Computed values

HSE06 on r²SCAN geometries (VASP) predicts that Ge on As's site at the intrinsic stacking fault on (111) in GaAs (space group F-43m) (charge -1) (remark: not checked against measurements; uncertain by about 0.005 eV from the potential step across the fault) has a dopant segregation energy at the site closest to the fault plane, taken from the side of the polar fault with the lower dopant energy, negative values meaning segregation is favored of 0.016 eV and a dopant segregation energy at the most favorable site near the fault, taken from the side of the polar fault with the lower dopant energy, negative values meaning segregation is favored of 0.006 eV. RPBE on rescaled rev-vdW-DF2 geometries predicts that C in place of one Si atom 1.4 Å below the Si-terminated NiSi2(111) surface (C relaxes off the site) (remark: the same calculation in rev-vdW-DF2 missed its lab check on pure metals; metastable, as a structure with a displaced host atom lies lower; reference state: a whole plane shifted sideways, so it may depend on the slab's size) has a solute segregation energy (zero at the corresponding site 4.6 Å deep, negative where this site is more stable) of -0.25 eV. RPBE on r²SCAN geometries gives scandium on the tungsten sublattice at the γus configuration for (112) slip by 1/2[11-1] in W (tungsten) (space group Im-3m) (remark: not checked against measurements) a ΔE_seg (site adjacent to the fault plane, nearest position, negative = segregation favored) of -0.250 eV. BEEF-vdW on rescaled rev-vdW-DF2 geometries predicts that the C_Sc defect in the topmost plane of the Sc-terminated (010) surface of ScSi (axes c < a < b, C relaxes off the site) (remark: the same calculation in rev-vdW-DF2 missed its lab check on pure metals; reference state: run without spin, though it may be magnetic; reference state: metastable, as the impurity lies lower away from the site) has a solute segregation energy (zero at the corresponding site 4.8 Å deep, negative where this site is more stable) of -1.43 eV.